DFT results

| formula | case | theory | remark | Arrhenius activation energy of the reaction from the adsorbed state (250 °C) [eV] | log10 of the rate constant of the reaction from the adsorbed state in s⁻¹ (250 °C) | log10 of the reverse rate constant in s⁻¹ (250 °C) | log10 of the reaction probability per collision (250 °C) |
|---|---|---|---|---|---|---|---|
| monoclinic HfO2(001) after amination to coverages of 3.8 nm⁻² bridging NH2 and 3.8 nm⁻² bridging OH | reaction O-H* + Ru(EtCp)2 → O-Ru(EtCp)* + EtCpH (Ru(EtCp)2 = bis(ethylcyclopentadienyl)ruthenium), 10 Pa gas pressure, 1.06 nm² cell | transition-state theory on rev-vdW-DF2//r²SCAN+rVV10 | this method missed its lab check on sticking probabilities; a higher saddle may lie on the way; crowded by its periodic images; the slab has a lower form | 2.23 | -8.3 | 6.6 | -19.3 |